Computed values

(100)-oriented In$_{5}$GaP$_{6}$ surface in C2, no. 5, 18.5 Å thick film
functional: MS0
ionisation energy: 5.37 eV

Rb$_{2}$GeCl$_{4}$Br$_{2}$ in I4/mmm, no. 139, neutral vacant Rb site (VRb), 36-atom supercell, referenced to the pure elements
functional: r²SCAN
E$_{form}$: 5.56 eV

aluminum vanadate (AlVO$_{4}$) in Pnc2, no. 30, Br-for-O substitution (Br$_{O}$) (next to 2 Al and 1 V), 1 in every 16 substituted
functional: r²SCAN
total spin moment per cell: 1 Bohr magnetons

Sr3Cd2P4 in C2/m
functional: PET-OMat-S+D3(BJ) (machine-learned potential)
remark: without LO-TO splitting
top zone-centre optical mode: 419 cm⁻¹

CaSb3 in C2/m, neutral O interstitial, 32-atom cell, Sb-rich
functional: r2SCAN+D3(BJ)-ATM
remark: doubtful: it includes the strain energy of another functional's geometry
E$_{form}$: -3.04 eV

CuHgF$_{5}$ in P$\bar{1}$, no. 2, Cd-for-Hg substitution (CdHg), 1 in every 4 substituted
functional: PBEsol
remark: doubtful
total spin moment per cell: 0.000 Bohr magnetons

HfZrVS6 in Cm, sheet, 1 layer
functional: r2SCAN+D3(BJ)-ATM
remark: doubtful: it includes the strain energy of another functional's geometry
E$_{f}$: -1.50 eV atom⁻¹

AuCr$_{4}$GaS$_{8}$ in F$\bar{4}$3m, no. 216, Cd-for-Au substitution (CdAu), 1 in every 4 substituted
functional: r²SCAN
remark: not the ground state
density of electronic states g(E) within roughly 0.4 eV on either side of the Fermi level: 0.159 states/eV per atom
total spin moment per cell: 47.09 Bohr magnetons
highest spin moment of any atom: 2.869 Bohr magnetons

KTlCu2Cl4 in I222, (010) surface, 11.0 Å film
functional: PBEsol
electron affinity (EA): 3.03 eV

Cu$_{9}$ZnGa$_{2}$ in P4/mmm, no. 123
functional: HSE06
density of electronic states g(E) within roughly 0.4 eV on either side of the Fermi level: 0.213 states/eV per atom

chromium disulfide (CrS$_{2}$) in R3m, no. 160, 2D sheet, 1L
functional: HSE06+D3
calculated VBM–CBM gap: 1.50 eV

Nb$_{6}$CN$_{2}$ in P312, no. 149, F-for-N substitution (FN) (site 2 of 2), 1 in every 6 substituted
functional: OFR2
density of electronic states g(E) within roughly 0.4 eV on either side of the Fermi level: 0.411 states/eV per atom

MnPd$_{2}$O$_{6}$ in P$\bar{3}$1m, no. 162
functional: PBEsol+DMFT
largest lasting magnetic moment of any d shell in the paramagnetic regime: 2.943 Bohr magnetons
largest instantaneous d-electron local moment: 3.141 Bohr magnetons

Hg$_{3}$S$_{2}$F$_{2}$ in I2$_{1}$3, no. 199, neutral native F interstitial (F$_{i}$), 28-atom supercell, referenced to the pure elements
functional: r2SCAN+rVV10
remark: doubtful
E$_{form}$: -0.23 eV

W$_{4}$Sn$_{2}$TeS$_{7}$Se$_{4}$ in P1, no. 1, near configuration
functional: rVV10
remark: doubtful: the reference from which the result counts may be unsound
pair interaction energy (negative = attractive): 0.542 eV

(100)-oriented SrMg$_{2}$AuGa surface in I4mm, no. 107, 8.9 Å thick film
functional: HSEsol
E$_{vac}$ − E$_{F}$: 3.40 eV